BaCaAsF (space group P4/nmm) was studied in r2SCAN+SOC, where its formation energy equals -2.39 eV/atom.
Co4Ni4AsP3 (space group No. 107) was studied in PBEsol (remark: without LO-TO splitting), where its highest zone-center phonon equals 475 cm-1.
YC2 (yttrium dicarbide) (space group No. 191) was studied in RPA@r2SCAN (remark: doubtful: it includes the strain energy of another functional's geometry), where its formation energy equals 0.73 eV/atom. In experiments on YC2 (tetragonal, I4/mmm), the formation enthalpy is -113 kJ/mol (298 K).
In2Au3As5 (space group No. 160) was studied in HSE06, where its formation energy equals 0.12 eV/atom.
Within LDA, Cu2ZnCdV2O8 (space group No. 12) (+3% biaxial strain in the (001) plane) is found to have a theoretical smallest direct gap of 1.393 eV.
Within PBEsol, Fe2AlSi (space group No. 123) (-2.4% biaxial strain in the (100) plane) is found to have a lowest optical phonon at the zone centre (negative if imaginary) of 228.5 cm⁻¹.
InGaZnO4 (IGZO) (space group No. 160) (+1% biaxial strain in the (0001) plane) was studied in PET-OMat-S (machine-learned potential), where its mean lattice thermal conductivity at 300 K equals 13.27 W/(m K), its lattice thermal conductivity across the c axis at 300 K equals 15.46 W/(m K), its lattice thermal conductivity along the c axis at 300 K equals 8.883 W/(m K) and its mean lattice thermal conductivity at 300 K with a single isotope of each element equals 13.50 W/(m K).
GeSiC2 (space group No. 160) (+1.2% shear strain between [1-100] and [0001]) was studied in PBEsol on HSE06 bands + SOC (remark: doubtful), where its electron mobility at 300 K (mean over directions) equals 946.4 cm²/(V s) and its hole mobility at 300 K (mean over directions) equals 325.9 cm²/(V s).